DFT results

With transition-state theory on r2SCAN+rVV10, we obtain for the reaction Zr(NMe2)4 → C8H23N4Zr* + H* (by C-H scission; Zr(NMe2)4 = tetrakis(dimethylamido)zirconium) at a full inhibitor layer of aniline (bound by aniline → C6H6N* + ½ H2; 2.7 per nm²), less one molecule per cell, on pristine W(110) (1.48 nm² cell, gas at 10 Pa) (remark: not checked against measurements; its electronic state is in doubt; with estimated vibrations) a Arrhenius activation energy of the reaction from the adsorbed state (250 °C) of 0.43 eV, a log10 of the prefactor of the reaction from the adsorbed state in s⁻¹ (250 °C) of 8.0 and a log10 of the rate constant of the reaction from the adsorbed state in s⁻¹ (250 °C) of 3.9.
Calculations on the reaction HfCl4 → HfCl3* + Cl* at a full inhibitor layer of butanoic acid (bound by nPrCOOH + OH* → C4H7O2* + H2O; 5.0 per nm²) on amorphous HfO2 film surface with an areal OH density of 6.7/nm² (1.19 nm² cell, gas at 10 Pa) with transition-state theory on ωB97M-V//r2SCAN+rVV10 (remark: not checked against measurements; from a constrained structure, not a true saddle; one patch of a glass that a learned potential made; the inhibitors move aside, over an unknown barrier; the top may be a constrained point on the way into the layer; the top of the way in, as none of the reaction's own was located; with estimated vibrations) yield a Arrhenius activation energy of the reaction from the adsorbed state (250 °C) of 0.67 eV, a log10 of the rate constant of the reaction from the adsorbed state in s⁻¹ (250 °C) of 5.0 and a log10 of the forward rate per site in s⁻¹, ignoring the reverse reaction (250 °C) of -3.3.